First-principles data

Cu2Ge4HfTi [P4mm]; optPBE-vdW; density of states within about 0.4 eV of the Fermi level: 0.415 states/eV per atom
BaNb2O6 [Pbam], Ru_Nb, 1-in-8 replacement; DFT-HSE06; lattice constant a: 6.082 Å; lattice constant b: 10.45 Å; lattice constant c: 3.876 Å; mean distance from the doped site to its 6 nearest neighbours: 1.948 Å; change in volume per atom: -0.894 %
MgHgSe2 [P1], Li substituting for Hg (site 1 of 2), 1 in 8; DFT-r2SCAN; calculated widest gap near the Fermi level: 1.384 eV; calculated gap between filled and empty levels: 0.000 eV
Mg2SiSnSr2 [P2_1/m]; DFT-PBEsol; volume: 27.3 Å³/atom